Computed values

| formula | system | method | remark | result |
|---|---|---|---|---|
| the second transition state in the aqueous cleavage of the Si-O bond of Si(NH2)2(OH)-OSiH3 (a cluster model of silicon oxynitride) by HO2⁻ (keeping its O-O bond) | 3 further explicit waters, etchant at 1 mol/L, associative path; at this point: H transfer | B3LYP-D4/C-PCM | - | silicon–oxygen separation along the bond to the leaving group 1.763 Å; abs(ν_imag) 655 cm-1 |
| cation–anion codoped Pca2₁ HfO2 (Y on 3.12% of cation sites, H on 1.56% of anion sites) | stress-free, single Hf31YO63H special quasirandom structure, collective polarization reversal through the Pbcm intermediate with oxygen crossing the cation planes | r²SCAN | not checked against measurements | polarization switching barrier 177.1 meV per formula unit; E_reversed − E_initial (dopants fixed in place) 0.0 meV per formula unit; Ps along c (ΔP/2) 68.7 μC/cm2 |
| amorphous Zn2SiO4 | reaction Zn-O + HF → Zn-F + H-O of one molecule with one Zn-O bond, at one 2.05 Å bond picked as typical, with the attacked Zn bonded to 4 O, and the leaving O to 1 Si and 2 Zn at angles of 104° and 116° to the bond | transition-state theory on r²SCAN+rVV10 | not checked against measurements; a learned potential made the glass; other bonds change too; rough, as the saddle's unstable mode wasn't resolved; no tunnelling or back reaction | log₁₀ A (pre-exponential factor A in s⁻¹, with zero-point correction, 25 °C) 12.7; log₁₀ A (pre-exponential factor A in s⁻¹, with zero-point correction, 400 °C) 12.7; log₁₀ A (pre-exponential factor A in s⁻¹, with zero-point correction, 900 °C) 12.7 |
| noncrystalline SiO2 surface with 4.1 OH per 100 Å² | etch step (*O)3SiF + HF(g) + MeOH(g) → (*O)2SiF2 + *OH + CH3OH(g) (HF breaking the Si-O back bond, with MeOH as the proton's relay), 1.45 nm² slab cell, reaction at the Si with starting bonds of 1.58 Å to F and 1.60, 1.61 and 1.63 Å to O, of which the 1.63 Å one is cleaved | r²SCAN+rVV10 | this method missed its lab check on barriers; one patch of a glass that a learned potential made; one site of one small amorphous model; the reference surface relaxed to a lower form; the surface is metastable, as it has a lower form | activation energy from the adsorbed state 0.65 eV; ETS (relative to separated reactants) -0.75 eV; Ea,rev (from adsorbed products) 1.35 eV; overall barrier height (greatest energy of any state above any preceding one, desorption steps included) 0.72 eV |
| surface-chlorinated monoclinic HfO2(-111) (Cl coverage: 9.2 atoms/nm²) | reaction Hf(OiPr)3* + Cl* → Hf vacancy + HfCl(OiPr)3(g) at a top Hf atom (originally bonded to 4 O and 3 Cl), 1.31 nm² surface cell | rev-vdW-DF2//r²SCAN+rVV10 | not checked against measurements; includes the strain of a crowded layer; may include a rearrangement of the surface | desorption energy of the volatile etch product 2.02 eV |
| amorphous 1:2:1 indium-gallium-zinc oxide | Zn atom (bonded to 4 O; 3.46 Å from the defect) at an O vacancy (charge +2; the missing O was bonded to 1 In, 2 Ga and 1 Zn; nearest metals In at 2.2 Å, Ga at 2.3 Å, Ga at 2.3 Å, Zn at 2.4 Å and Ga at 3.2 Å) | r²SCAN | such values missed their lab check; a learned potential made the glass; includes a lasting rearrangement of the glass | nuclear quadrupole coupling constant C_Q of ⁶⁷Zn 24.8 MHz; asymmetry ηQ of the quadrupole coupling tensor 0.45 |
| WOCl4* dissociation into WCl4* and O* on the Si-terminated (112) surface of tetragonal WSi2 with 6.4 preadsorbed Cl atoms per nm² | surface cell area 1.24 nm² | harmonic transition-state theory on r²SCAN+rVV10//rev-vdW-DF2 | the same calculation in rev-vdW-DF2 missed its lab check on clean surfaces' barriers; the layer has a lower arrangement that the search missed; the saddle has no imaginary mode on a rigid slab; the surface itself rearranges; the layer rearranges into a higher form than its reference, and a lower one may exist; may include a further rebuilding of the surface; DFT didn't follow the whole path; the saddle is mainly another motion than the bond's breaking; may be too fast, as any rise to the separated fragments isn't counted | log10 of the reactive sticking probability at 300 °C, assuming no blocking by the layer -13.2 |
| hexagonal boron nitride | C atom occupying a B lattice site adjacent to a Be atom occupying a B lattice site, at the measured lattice, charge 0, atom: N with 1 C at 1.33 Å, 1 B at 1.46 Å and 1 Be at 1.59 Å, 1.3 Å from the defect | PBEsol ΔSCF on r²SCAN geometries | such values missed their lab check | ΔEB(N 1s) relative to the perfect crystal 0.35 eV |